DFT results

| Crystal | Space group | System | Functional | Remark | Result | experiment |
|---|---|---|---|---|---|---|
| monoclinic Pd₆Au₅Ag | P2/m, No. 10 | - | r²SCAN | - | volume per atom 16 Å^3/atom | - |
| Ca3Ir2Si4 | C2/m | Na substituting for Ca (8-fold site), 1 in 9 | r²SCAN | - | unit-cell edge length a 11.10 angstrom; cell length b 4.129 angstrom; lattice parameter c 8.006 angstrom; mean distance between the dopant and its 8 nearest neighbours 3.225 angstrom; per-atom volume change ΔV/V0 0.274 % | - |
| trigonal RhCoCu₂Al₆ | P3m1, No. 156 | - | vdW-DF | - | DOS near EF (about ±0.2 eV) 0.309 states/eV per atom | - |
| monoclinic thallium(I) carbonate (Tl₂CO₃) | C2/m, No. 12 | (001) slab, film thickness 6.4 Å | r²SCAN | - | mean nearest-neighbor separation 1.747 angstrom; slab thickness between the outermost nuclei 4.012 angstrom; shortest interatomic distance 1.260 angstrom | - |
| tetragonal Ir₃Ge | I4/mcm, No. 140 | - | GGA-PBEsol | - | DOS near EF (about ±0.4 eV) 0.622 states/eV per atom | - |
| tetragonal Ba₁₂Al₂Zn | I4/m, No. 87 | - | PET-OMAD-S (machine-learned potential) | - | arithmetic mean of the Voigt and Reuss shear moduli 7.21 GPa; isotropic Young's modulus in the Voigt–Reuss–Hill (VRH) scheme 17.23 GPa; elastic stiffness constant C11 14.69 GPa; elastic stiffness constant C12 6.41 GPa; elastic stiffness constant C13 4.73 GPa; elastic stiffness constant C33 25.42 GPa | - |
| orthorhombic WMo₃Se₆Te₂ | Imm2, No. 44 | neutral vacant selenium site (site 2 of 3), 24-site supercell | r2SCAN+rVV10 | - | average outward relaxation of the first-neighbor shell around the defect -0.034 angstrom; maximum displacement of a host atom from its unrelaxed position 0.062 angstrom | - |
| tetragonal Hf₂TiNi | P4/mmm, No. 123 | (110) slab, film thickness 6.6 Å | SG4 | - | DOS near EF (about ±0.2 eV) 1.412 states/eV per atom | - |
| PtAuCuIn | I-4m2 | - | HSE | doubtful: it includes the strain energy of another functional's geometry | E_form -0.3 eV atom⁻¹ | - |
| triclinic CuWO4 | P-1 | Sc substituting for W, 1 in 4 | HSE | not the ground state | calculated largest gap near EF 1.692 eV; calculated ε(lowest unoccupied) − ε(highest occupied) 1.692 eV; max. atomic spin moment ms 1.098 μB | undoped CuWO4 (P-1): band gap = 2.3 eV |
| monoclinic Sc₂Ag₂Ti₂Se₇S | Cm, No. 8 | - | TM | - | calculated band gap Eg 0.0 eV | - |
| tetragonal SrCo₂Sb₂ | I4/mmm, No. 139 | (101) slab, film thickness 12.0 Å | BEEF-vdW | doubtful | E_vac − EF 4.6 eV | - |